Simulation summary

r²SCAN run on tetragonal MgGa in I41/a finished: −ΔE_rxn for N2 uptake = 3.87 eV per molecule, N2 mass uptake (step 1) = 5.0 %
rev-vdW-DF2 run on orthorhombic NbTe5 in Cmcm finished: volume = 31.1 A^3/atom